Computed values

Compound & Method & Remark & Result \\
\hline
cubic CeO$_{2}$(110) covered by cubic ZrRu(110) & r²SCAN+rVV10 & this method failed a lab check: work of separation & interfacial work of separation 2.55 J m-2 \\
cubic LiAlSi(100) covered by cubic CrN(100) & r²SCAN+rVV10 & - & interfacial work of separation 1.81 J m-2; shortest nearest-neighbour distance across the interface 1.86 Å; dipole-induced potential shift at the interface -0.31 eV \\
tetragonal ZnSb$_{2}$O$_{6}$(101) covered by orthorhombic Mo$_{2}$C(010) & r²SCAN+rVV10 & this method failed a lab check: work of separation & interfacial work of separation 3.19 J m-2 \\
Fd-3m MgCu2(111) on Fm-3m NiSi2(111) & r²SCAN+rVV10 & - & interfacial work of separation 2.69 J m-2; shortest nearest-neighbour distance across the interface 2.22 Å; V$_{CPD}$ -0.17 eV \\
hexagonal WSe$_{2}$(0001) covered by monoclinic NiPS$_{3}$(001) & r²SCAN+rVV10 & - & interfacial work of separation 0.33 J m-2; shortest nearest-neighbour distance across the interface 3.69 Å; dipole-induced potential shift at the interface -0.09 eV \\
cubic KMgF$_{3}$(100) covered by cubic LiCl(100) & r²SCAN+rVV10 & - & interfacial work of separation 0.32 J m-2; shortest nearest-neighbour distance across the interface 1.94 Å; dipole-induced potential shift at the interface 0.51 eV \\
P-31c Ti3O(0001) on P-3m1 La2O2S(0001) & r²SCAN+rVV10 & this method failed a lab check: work of separation & interfacial work of separation 2.20 J m-2 \\
rhombohedral MoS$_{2}$(0001) covered by monoclinic MoO$_{2}$(010) & r²SCAN+rVV10 & this method failed a lab check: work of separation & interfacial work of separation 0.22 J m-2 \\
monoclinic Rb$_{2}$PaF$_{7}$(20-1) covered by tetragonal SrO$_{2}$(001) & r²SCAN+rVV10 & - & interfacial work of separation 0.38 J m-2; shortest nearest-neighbour distance across the interface 2.43 Å; dipole-induced potential shift at the interface -0.41 eV \\
Pnma PtSi(100) on Cmcm SnSe(010) & r²SCAN+rVV10 & this method failed a lab check: work of separation & interfacial work of separation 1.05 J m-2 \\
tetragonal BaSrTi$_{2}$O$_{6}$(110) [perovskite (100)] covered by cubic ThRh$_{3}$(100) & r²SCAN+rVV10 & this method failed a lab check: work of separation & interfacial work of separation 2.99 J m-2 \\
cubic YbPd(110) covered by monoclinic TaSe$_{3}$(001) & r²SCAN+rVV10 & - & interfacial work of separation 1.77 J m-2; shortest nearest-neighbour distance across the interface 2.48 Å; V$_{CPD}$ 2.40 eV \\
orthorhombic Ag$_{2}$GeS$_{3}$(010) covered by trigonal Nd$_{2}$O$_{3}$(0001) & r²SCAN+rVV10 & - & interfacial work of separation 0.91 J m-2; shortest nearest-neighbour distance across the interface 1.83 Å; dipole-induced potential shift at the interface -0.99 eV \\
tetragonal Ca$_{4}$As$_{2}$O(101) covered by rhombohedral Sr$_{2}$NI(0001) & r²SCAN+rVV10 & - & interfacial work of separation 0.38 J m-2; shortest nearest-neighbour distance across the interface 3.26 Å; dipole-induced potential shift at the interface 0.41 eV \\
Rh(111)/MgO(110) & r²SCAN+rVV10 & this method failed a lab check: a work of adhesion's change between two substrates & interfacial work of separation 2.27 J m-2; adhesion work (no more than twice the surface energy of the metal) 2.27 J m-2; contact angle θ 99 deg \\
Ru(0001)/polar orthorhombic hafnia-structured ZrO$_{2}$(100) & r²SCAN+rVV10 & this method failed a lab check: a work of adhesion's change between two substrates & interfacial work of separation 1.82 J m-2; adhesion work (no more than twice the surface energy of the metal) 1.82 J m-2; contact angle θ 116 deg \\